r2SCAN meta-GGA run on BeInAlSeS3 (P1, no. 1) finished: mass per unit volume = 3.548 g/cm3, average nearest-neighbor distance = 2.211 Å, lattice constant a = 5.448 Å, unit-cell parameter b = 5.473 Å, unit-cell parameter c = 6.342 Å, avg. distance from Se to its 3 NNs = 2.409 Å
SevenNet-0 (machine-learned potential) run on Pb3ZnS2Se2 (R3m, no. 160) (remark: without LO-TO splitting) finished: highest-frequency Γ mode without LO–TO splitting = 224 cm^-1
HSE06 hybrid DFT run on Ru2Si3 (P-3m1, no. 164) finished: DOS within ~0.2 eV of E_F = 0.436 states/eV per atom
HSE06+BSE run on BeGeN2 (I-42d), +2.4% biaxial strain in the (001) plane, other dimensions held finished: refractive index at 589 nm including excitonic effects = 2.359
WC run on KNaHgTe2 (I-4m2, no. 119) finished: K_0 = 23 GPa
HSE06 hybrid DFT run on Ca4Co (Pm-3m, no. 221) finished: Poisson's ratio (Voigt–Reuss–Hill average) = 0.244, longitudinal sound speed in the polycrystalline material = 4.736 km s⁻¹, S-wave velocity of the polycrystalline material = 2.757 km s⁻¹, Debye temperature from elastic constants = 281.0 K
MACE-MPA-0 (machine-learned potential) run on Na2HOCl (P21/m) (remark: without LO-TO splitting) finished: highest-frequency Γ mode without LO–TO splitting = 3628 cm^-1
r2SCAN meta-GGA run on Y2TeSeF2 (C2/m, no. 12) finished: computed bandgap energy = 1.2 eV